Crystal & Space group & Theory & Result \\
\hline
Mg4TeSe3 & #221 & HSEsol+SOC & calculated E_g^dir 1.780 eV \\
Cs2AcLaSe4 & #10 & r2SCAN meta-GGA & mass per unit volume 5.208 g/cm^3; mean NN distance 3.223 angstrom; unit-cell parameter a 7.896 angstrom; b 4.558 angstrom; c-axis lattice parameter 8.797 angstrom; β (conventional cell) 107.4 deg \\